Calculated properties

We ran HSE06 on B-site C complexed with N-site C in c-boron nitride (charge +1, spin 1/2, about Cs symmetry, nucleus: N with 4 B at 1.54 to 1.59 Å, 2.59 Å from the atom with the most spin, mean of 2 alike) and found that its nitrogen-14 hyperfine interaction tensor eigenvalue closest to zero is 0.52 MHz, its ¹⁴N HFC principal value Aii (second largest in magnitude) is 0.58 MHz, its principal ¹⁴N hyperfine coupling constant of largest magnitude is 10.7 MHz and its core spin-polarisation contribution to the ¹⁴N Fermi contact term is -3.19 MHz.